First-principles data

With RPBE at r2SCAN's lattice, we obtain for the C–In complex (Cᵢ–In_{Si}) in Si (charge -1, Cs symmetry, local vibrational mode: the 2nd highest of 3) a harmonic wavenumber (64-site cell, one k-point) of 798 cm-1.

With rev-vdW-DF2, we obtain for the band of the bend of OH bonded to Si (mixed with the Si-O stretch of OH bonded to Si; the 2nd highest in wavenumber of 3 such; 4 modes per cell) at the reacting site after the step Hf-O-H* + ZrCl4 → Hf-O-ZrCl3* + HCl (earlier: HfCl4 binds at O-H and loses Cl as HCl, then H2O replaces the grafted group's Cl with OH, releasing HCl (three times)) on α-cristobalite SiO₂(101) slab bearing 4.9 single silanols (≡Si-OH) per square nanometer of surface (1.6 nm² cell) (remark: such values missed their lab check in r2SCAN+rVV10; the product may have lower forms) a harmonic wavenumber (intensity-weighted mean) of 918 cm-1.